{"formula": "an O vacancy near the interface of nitrided SiO2 on the polar faces of 4H-SiC", "case": "0.6 Å into the amorphous SiO2 from interface 2, the C face, (000-1), of 4H-SiC against nitrided SiO2, total charge 0, reaction: Si-C + H2O → Si-OH + H-C", "xc": "HSE06", "remark": "one path at one site in one model; an end point may not be fully relaxed; may include a change elsewhere in the stack; the path dips below its start; not checked against measurements", "forward barrier [eV]": 0.65, "reaction energy (final less initial state) [eV]": -1.37}
{"formula": "trivalent Si center back-bonded to two Si atoms and one O atom near the Si(001)/HfO2 interface", "case": "0.4 Å into the Si from interface 1, the upper (001) face of Si against HfO2, total charge 0, reaction: Si-H + H′2 → Si-H′ + HH′", "xc": "HISS", "remark": "one path at one site in one model; the same calculation in HSE06 missed its lab check", "forward barrier [eV]": 2.24}